First-principles data

[r²SCAN molecular dynamics] cubic GaP in F-43m, P knock-on, PKA bonded to 4 Ga, 144-atom supercell, T = 0 K, recoil about 3° off [-1-1-1] and 3° from the direction to a bonded neighbor, impact parameter 0.1 Å with the Ga atom 2.4 Å ahead (remark: not checked against measurements; the pseudopotentials are a few % off in the closest collision; from the kinematics of one head-on collision with a free atom): E_min of Xe ions to transfer E_d (any surviving defect) = 22.2 eV, electron beam energy threshold for any lasting displacement damage = 166 keV